DFT results

compound	space group	system	theory	remark	electron effective mass [mₑ]	experiment
InGaAl2N4	Pm	+2.25% biaxial strain in the (010) plane	DFT (PBEsol)	-	0.18	-
MgTiO3	C2/m, monoclinic	+3% biaxial strain in the (001) plane	rSCAN	-	4.63	-
K4CdP2	R-3m	-0.8% uniaxial strain along [11-20]	DFT (PBEsol)	-	0.27	-
WMoSe2Te2	P3m1, trigonal	-	optB88-vdW	doubtful	0.59	-
Ba3S2Se	P-6m2, hexagonal	-	DFT (PBEsol)	-	0.60	-
Zn7Se2Te5	R3m, rhombohedral	-0.8% biaxial strain in the (0001) plane	DFT (PBE)	-	0.08	-
B5P3N2	R3m	-	GFN1-xTB (tight binding)	-	0.56	-
In2GaAlO6	R3, rhombohedral	+1% biaxial strain in the (0001) plane	r²SCAN+D4	-	0.25	-
double perovskite Ba2CaTeO6	-	-	r²SCAN+SOC	-	0.48	-
YCl3	-	2D sheet, +1.5% biaxial strain in its plane	LDA (VWN)	-	2.35	-
AgP2	P21/c	-2% biaxial strain in the (001) plane	PBEsol+D3	doubtful	0.46	-
TlI	-	2D sheet, +2% biaxial strain in its plane	DFT-LDA	-	0.22	-
SrAl2TiO6	R32	-	DFT (PBEsol)	doubtful	1.56	-
Sc5AlN6	P-6m2, hexagonal	-	DFT (PBE)	-	0.45	-
beta-quartz SiO2	-	-	TPSS	-	0.54	SiO2 (amorphous): electron mass 0.5 m_e (film, tunnelling effective mass, thermally grown thin oxide, Fowler-Nordheim tunnelling)
BaMg3Al2Nb2O12	I4mm, tetragonal	-	r2SCAN meta-GGA	-	0.61	-